Within r2SCAN meta-GGA, the (10-17) surface of Nb2CN in R-3m is found to have a surface energy of 1.8 J/m². the (10-12) P5Sc4Zr surface in P63/mmc was studied in r2SCAN meta-GGA, where its surface energy equals 2.1 J/m². Within r2SCAN meta-GGA, the (1 1 0) As2Be2O7 surface in Pmn21 is found to have a surface energy of 0.5 J/m². Within r2SCAN meta-GGA, the (1 0 -1) Mg2N8Si5 surface in Cc (remark: may be polar) is found to have a surface energy of 2.4 J/m². the (1 1 1) Si3Zr2 surface in Pmmn was studied in r2SCAN meta-GGA, where its surface energy equals 1.6 J/m². The (11-20) surface of theta-TaN in P-6m2 was studied in r2SCAN meta-GGA, where its surface energy equals 3.5 J/m². Within r2SCAN+rVV10, the (01-11) HgPd2 surface in P-3m1 is found to have a surface energy of 1.1 J/m². the (3 2 1) Co7RhSc8 surface in Pm-3m (without spin polarization) was studied in DFT-LDA, where its surface energy equals 2.2 J/m². Within r2SCAN meta-GGA, the (1 1 2) Dy2Ni2PbSb surface in P-4m2 (without spin polarization) is found to have a surface energy of 1.3 J/m². The (21-2) surface of TlInGaI3 in P21/m was studied in r2SCAN+rVV10, where its surface energy equals 0.3 J/m². Within r2SCAN meta-GGA, the (10-17) AlHf6N4 surface in P63/mmc is found to have a surface energy of 2.1 J/m². the (1 2 0) ordered Ge0.75Si0.25O2 surface in P-4 was studied in r2SCAN meta-GGA (remark: may be polar), where its surface energy equals 1.3 J/m². Within r2SCAN meta-GGA, the (0 0 1) ordered RbGa0.5Al0.5Sn2 surface in P21 (remark: may be polar) is found to have a surface energy of 0.3 J/m². Within r2SCAN meta-GGA, the (11-21) Co3Fe8Ni surface in P-3m1 is found to have a surface energy of 2.7 J/m². the (02-21) ordered Cs0.5Rb0.5CdBr3 surface in R32 was studied in r2SCAN+rVV10, where its surface energy equals 0.3 J/m². Within r2SCAN meta-GGA, the (01-12) BBeGaO4 surface in R3 (remark: may be polar) is found to have a surface energy of 1.5 J/m². The (0 0 1) face of (C2H6)(CH4)(HCl)2(PCl2F) in P-1 was studied in r2SCAN+rVV10, where its surface energy equals 0.1 J/m². the (1 0 1) AgGaTe4Zn2 surface in I-42m was studied in r2SCAN meta-GGA, where its surface energy equals 0.4 J/m². Within r2SCAN+rVV10, the (1 0 2) chalcopyrite GeSb2Zn surface is found to have a surface energy of 0.7 J/m². Within r2SCAN+rVV10, the (301) surface of Cs2PbTe4 in Pnma is found to have a surface energy of 0.3 J/m². the (1 1 0) Cu6Ga6Mg surface in Immm was studied in r2SCAN meta-GGA, where its surface energy equals 1.1 J/m². Within r2SCAN meta-GGA, the (0 2 1) B6IrW2 surface in Cmcm is found to have a surface energy of 3.0 J/m². the (2 1 1) NiSc surface in Pm-3m (without spin polarization) was studied in r2SCAN meta-GGA, where its surface energy equals 1.6 J/m². Within r2SCAN meta-GGA, the (0 0 1) BW2 surface in I4/mcm is found to have a surface energy of 3.2 J/m².